compound & space group & case & functional & avg. 1NN radial relaxation around the defect (+ outward, − inward) [Å] & maximum host-atom displacement Δr_max [Å] \\
\hline
cadmium magnesium tungsten oxide CdMgW2O8 & P2 & neutral Mg_{W} center (4-fold site), supercell size: 24 atoms & GGA-PBE & 0.135 & 0.155 \\